LaPd2BiAs (P4/nmm) was studied in r2SCAN, where its colour CIELAB (L*) equals 75, its colour CIELAB (a*) equals -4, its colour CIELAB (b*) equals 3 and its colour CIELAB (C*) equals 5.
PaCo5P2 (Immm) was studied in r2SCAN, where its colour CIELAB (L*) equals 81, its colour CIELAB (a*) equals -2, its colour CIELAB (b*) equals 5 and its colour CIELAB (C*) equals 5.
Cu7Ag (P4/mmm) was studied in r2SCAN, where its colour CIELAB (L*) equals 86, its colour CIELAB (a*) equals 1, its colour CIELAB (b*) equals 7 and its colour CIELAB (C*) equals 7.
SrCu2Au10 (Fmmm) was studied in r2SCAN, where its colour CIELAB (L*) equals 82, its colour CIELAB (a*) equals 3, its colour CIELAB (b*) equals 10 and its colour CIELAB (C*) equals 11.
Within r2SCAN, Sr3LaPd4 (P4/mmm) is found to have a colour CIELAB (L*) of 79, a colour CIELAB (a*) of 0.00, a colour CIELAB (b*) of 9 and a colour CIELAB (C*) of 9.
Cs3Bi2 (C2/c) was studied in r²SCAN+rVV10, where its colour CIELAB (L*) equals 57, its colour CIELAB (a*) equals -1, its colour CIELAB (b*) equals -11 and its colour CIELAB (C*) equals 11.
Ag2GaSn (P4/mmm) was studied in r2SCAN, where its colour CIELAB (L*) equals 88, its colour CIELAB (a*) equals 1, its colour CIELAB (b*) equals 1 and its colour CIELAB (C*) equals 1.
Within r2SCAN, Au10In3 (P63/m) is found to have a colour CIELAB (L*) of 84, a colour CIELAB (a*) of 6, a colour CIELAB (b*) of 2 and a colour CIELAB (C*) of 6.